At the r2SCAN level, the Cs2Sn2Zn3 (100) surface in I2_13 shows an ionisation energy of 2.45 eV.
According to r2SCAN, the InPb2Se4Tl (021) surface in Cmmm has an ionisation energy of 4.83 eV.
At the r2SCAN level, the (112) surface of Zn2P2S in I-4m2 shows an ionisation energy of 5.29 eV.
According to r2SCAN, the Al2GeMgN4 (102) surface in I-42m has an ionisation energy of 5.13 eV.
According to r2SCAN+rVV10, the Fe2RuSe3Te3 (310) surface in Pmn2_1 (NSP calculation) has an ionisation energy of 4.77 eV.
According to r2SCAN+rVV10, the KSbSe2 (010) surface in Cc has an ionisation energy of 4.93 eV.
According to r2SCAN, a (130) slab of Mg3V2O8 (magnesium orthovanadate) in Cmce has an ionisation energy of 7.67 eV.
At the r2SCAN level, a (011) slab of P2O5 (phosphorus pentoxide) in Pnma shows an ionisation energy of 9.92 eV.
According to r2SCAN, the Ba2CuNSe (201) surface in P4/mmm has an ionisation energy of 2.13 eV.
At the r2SCAN+rVV10 level, the (0001) surface of BS in P63/mmc shows an ionisation energy of 5.83 eV.
At the r2SCAN level, a (0001) slab of indium β-alumina (Al11InO17) shows an ionisation energy of 5.87 eV.
At the r2SCAN level, a (100) slab of karrooite (magnesium dititanate) shows an ionisation energy of 7.13 eV.